Simulation summary

transition-state theory on HSE06-D3(BJ)//r2SCAN+rVV10 gives the reaction N-H* + Hf(MeCp)2Me(OMe) → N-Hf(MeCp)2(OMe)* + CH4 (Hf(MeCp)2Me(OMe) = methoxo(methyl)bis(methylcyclopentadienyl)hafnium) on AlN(0001) with 3/4 ML NH2 and 1/4 ML NH3 on the top-layer Al atoms (10 Pa gas pressure, 1.00 nm² cell) (remark: r2SCAN+rVV10 missed its lab check on sticking probabilities; an approximate top, which may be no true saddle; the polar slab has an unscreened field; the saddle may be that of another motion) an Arrhenius activation energy of the reaction from the adsorbed state at 250 °C of 2.20 eV, a log10 of the first-order rate constant for reaction of the adsorbed species, in s⁻¹, at 250 °C of -9.8, a log10 of the back-reaction rate constant in s⁻¹ at 250 °C of -3.4 and a log10 of the reaction probability at 250 °C of -20.2.
transition-state theory on optB88-vdW//r2SCAN+rVV10 gives the reaction aniline → NHPh* + H* (by N-H scission, with the H going to the surface's N) on clean TiN(100) (10 Pa gas pressure, 1.16 nm² cell) (remark: r2SCAN+rVV10 missed its lab check on sticking probabilities; with estimated vibrations) a log10 of the first-order rate constant for reaction of the adsorbed species, in s⁻¹, at 250 °C of 5.3.
DFT (r2SCAN) gives an O atom (bonded to 1 In and 2 Ga; 2.71 Å from the defect) at an O vacancy holding one H (charge +1; as H on metal; the missing O was bonded to 4 Ga; nearest metals Ga at 1.8 Å, Ga at 2.0 Å, Ga at 2.2 Å, Ga at 2.2 Å and Ga at 3.3 Å) in amorphous In-Ga-O with In:Ga = 1:2 (remark: such values missed their lab check; a learned potential made the glass) a C_Q (e²qQ/h) of ¹⁷O of 4.88 MHz and an asymmetry ηQ of the quadrupole coupling tensor of 0.58.
rev-vdW-DF2 gives WBr3(ads) on Si-terminated WSi2(112), tetragonal phase a ΔE_ZPE upon adsorption of 0.02 eV, a q_ads (Bader) of -1.14 e, a work function change upon adsorption at one adsorbate per 1.24 nm² of 0.44 eV and a highest harmonic wavenumber of the adsorbate of 206 cm^-1.
hybrid DFT (HSE06) gives a Re_Ge center in Ge-I a Re–Ge nearest-neighbour bond length for charge 0 of 2.43 angstrom, a magnitude of the Re displacement from its lattice site for defect charge 0 of 0.06 angstrom, a Re–Ge nearest-neighbour bond length for charge -1 of 2.39 angstrom and a magnitude of the Re displacement from its lattice site for defect charge -1 of 0.01 angstrom.
PBEsol on HSE06 geometries predicts that a V_Si center in tetragonal HfO4Si (I4_1/amd, no. 141) (charge -1, spin 1/2, about C1 symmetry, nucleus: Hf with 8 O at 1.97 to 2.40 Å, 3.2 Å from the atom with the most spin) (remark: the isotropic part lacks core polarization) has an isotropic hyperfine coupling constant of ¹⁷⁷Hf of -5.51 MHz and a ¹⁷⁷Hf anisotropic hyperfine parameter b (A∥ = a + 2b) of -0.21 MHz.
r2SCAN+rVV10 gives hafnium-doped wurtzite AlN (12.5% of the cation sites) with 4.17% compensating cation vacancies (stress-free, Al40Hf6N48 SQS supercell, one configuration) (remark: this method missed its lab check) a high-frequency dielectric constant perpendicular to the c axis of 4.59 and an ε∞ parallel to c of 4.80.
scalar-relativistic MP2 predicts that a pair of neutral Ge and Rb atoms in vacuum (lowest state found, E(AB) − E(A) − E(B)) (remark: not checked against measurements) has a pair potential V(r) at r = 0.9 Å of 221.2 eV, a pair potential V(r) at r = 1 Å of 145.2 eV, a pair potential V(r) at r = 1.1 Å of 97.64 eV, a pair potential V(r) at r = 1.2 Å of 66.34 eV, a pair potential V(r) at r = 1.3 Å of 45.31 eV and a pair potential V(r) at r = 1.4 Å of 31.11 eV.